DFT results

YMgRh2Ge2 (space group P-3m1) by r²SCAN -> phonon resistivity ρ_ph perpendicular to c at T = 300 K 17.14 micro-ohm cm, phonon-induced electrical resistivity in the c direction at 300 K 26.86 micro-ohm cm, electron-phonon coupling constant λ 0.390, electronic mean free path ℓ at 300 K 6.986 nm
Sc2PO (space group R-3m) by r²SCAN -> phonon resistivity ρ_ph perpendicular to c at T = 300 K 42.05 micro-ohm cm, phonon-induced electrical resistivity in the c direction at 300 K 26.96 micro-ohm cm, electron-phonon coupling constant λ 0.663, electronic mean free path ℓ at 300 K 4.095 nm
Ta2NiAl3 (space group #194), P = 20 GPa by PBEsol -> phonon resistivity ρ_ph perpendicular to c at T = 300 K 23.33 micro-ohm cm, phonon-induced electrical resistivity in the c direction at 300 K 5.965 micro-ohm cm, electron-phonon coupling constant λ 0.110, electronic mean free path ℓ at 300 K 19.94 nm
NbNiGe (space group #139) by r²SCAN -> phonon resistivity ρ_ph perpendicular to c at T = 300 K 52.41 micro-ohm cm, phonon-induced electrical resistivity in the c direction at 300 K 26.63 micro-ohm cm, electron-phonon coupling constant λ 0.278, electronic mean free path ℓ at 300 K 4.267 nm
MgYSc2O (space group #123) by r²SCAN -> phonon resistivity ρ_ph perpendicular to c at T = 300 K 35.00 micro-ohm cm, phonon-induced electrical resistivity in the c direction at 300 K 35.14 micro-ohm cm, electron-phonon coupling constant λ 0.278, electronic mean free path ℓ at 300 K 6.521 nm
CaCuSi3 (space group #107) by r²SCAN -> phonon resistivity ρ_ph perpendicular to c at T = 300 K 10.85 micro-ohm cm, phonon-induced electrical resistivity in the c direction at 300 K 44.72 micro-ohm cm, electron-phonon coupling constant λ 0.409, electronic mean free path ℓ at 300 K 12.92 nm
ZrCuSiP (space group #129) by PBEsol -> phonon resistivity ρ_ph perpendicular to c at T = 300 K 12.41 micro-ohm cm, phonon-induced electrical resistivity in the c direction at 300 K 31.07 micro-ohm cm, electron-phonon coupling constant λ 0.146, electronic mean free path ℓ at 300 K 21.59 nm
Zr3PdCu2Al3 (space group #189) by r²SCAN -> phonon resistivity ρ_ph perpendicular to c at T = 300 K 70.42 micro-ohm cm, phonon-induced electrical resistivity in the c direction at 300 K 24.57 micro-ohm cm, electron-phonon coupling constant λ 0.252, electronic mean free path ℓ at 300 K 5.930 nm
ordered ScTe0.5S0.5 (space group #194), (0001)-plane biaxial strain: -3.6%, cell clamped out of plane by r²SCAN -> phonon resistivity ρ_ph perpendicular to c at T = 300 K 19.46 micro-ohm cm, phonon-induced electrical resistivity in the c direction at 300 K 36.15 micro-ohm cm, electron-phonon coupling constant λ 0.117, electronic mean free path ℓ at 300 K 18.37 nm
Y2Pt3Si (space group #166) by r²SCAN -> phonon resistivity ρ_ph perpendicular to c at T = 300 K 29.26 micro-ohm cm, phonon-induced electrical resistivity in the c direction at 300 K 10.07 micro-ohm cm, electron-phonon coupling constant λ 0.322, electronic mean free path ℓ at 300 K 9.034 nm
Ir2PdAl3 (space group #123) by r²SCAN -> phonon resistivity ρ_ph perpendicular to c at T = 300 K 6.755 micro-ohm cm, phonon-induced electrical resistivity in the c direction at 300 K 4.882 micro-ohm cm, electron-phonon coupling constant λ 0.175, electronic mean free path ℓ at 300 K 38.49 nm
Ir2RhCu (space group #99) by r²SCAN -> phonon resistivity ρ_ph perpendicular to c at T = 300 K 6.859 micro-ohm cm, phonon-induced electrical resistivity in the c direction at 300 K 7.300 micro-ohm cm, electron-phonon coupling constant λ 0.233, electronic mean free path ℓ at 300 K 11.09 nm
Ru2CuAl9 (space group P-3m1) by r²SCAN -> phonon resistivity ρ_ph perpendicular to c at T = 300 K 19.43 micro-ohm cm, phonon-induced electrical resistivity in the c direction at 300 K 31.34 micro-ohm cm, electron-phonon coupling constant λ 0.378, electronic mean free path ℓ at 300 K 8.662 nm
IrCu4Al3 (space group #156) by r²SCAN -> phonon resistivity ρ_ph perpendicular to c at T = 300 K 13.72 micro-ohm cm, phonon-induced electrical resistivity in the c direction at 300 K 16.35 micro-ohm cm, electron-phonon coupling constant λ 0.324, electronic mean free path ℓ at 300 K 10.02 nm
ordered Ti1.5Hf0.5In (space group #123) by r²SCAN -> phonon resistivity ρ_ph perpendicular to c at T = 300 K 22.67 micro-ohm cm, electron-phonon coupling constant λ 0.294, electronic mean free path ℓ at 300 K 5.496 nm
SrMgZn (space group #129) by r²SCAN -> phonon resistivity ρ_ph perpendicular to c at T = 300 K 11.30 micro-ohm cm, phonon-induced electrical resistivity in the c direction at 300 K 64.08 micro-ohm cm, electron-phonon coupling constant λ 0.343, electronic mean free path ℓ at 300 K 9.087 nm